Simulation summary

DFT (r2SCAN) run on VTaO5 in I4mm, No. 107, at 12 GPa finished: theoretical smallest direct gap = 0.631 eV
optB86b-vdW run on PtSnS2Te2, nanosheet (remark: doubtful: the gap is so narrow that the bands may be crossed or inverted) finished: theoretical E_gap = 0.0 eV